DFT results

According to r2SCAN+rVV10, Cl7InY2 (#62) (remark: has imaginary modes; without LO-TO splitting) has a highest zone-center phonon of 301 cm-1.